First-principles data

Crystal  Symmetry  Theory  Result
HfZr2Se6  P-3m1  DD-r2SCANH with spin-orbit coupling  excess of the smallest direct bandgap over the fundamental bandgap at the DD-r2SCANH level 0.75 eV
Fe2Co5Be(201) surface  Pbam  r2SCAN  vacuum work function 4.79 eV
Cr2B3  Cmcm  r2SCAN  ΔHf -0.37 eV per atom
In3TeS3(100) surface  I-43m  learned potential, on a structure that it relaxed and DFT didn't  ΔE_H* (MLFF energy and relaxation, not DFT-relaxed) 1.18 eV; OH adsorption energy from a machine learning potential (structure relaxed with that potential, not DFT) 1.17 eV; H adsorption energy minus OH adsorption energy from a machine-learned potential (geometry optimised with that potential, not DFT) 0.01 eV
Ca6MoO8(100) surface  Fm-3m  r2SCAN  surface energy 0.80 J/m^2
Zn2SiO4  Pbca  a fit to the RPA's screening (on r2SCAN's bands)  screening parameter 1.39 Å⁻¹
Ca3Co(CN)3  P63/m  r2SCAN  total magnetic moment per atom 0.00 μ_B/atom
Hf2TiC3(10-12) surface  P-3m1  r2SCAN  surface energy 1.80 J/m^2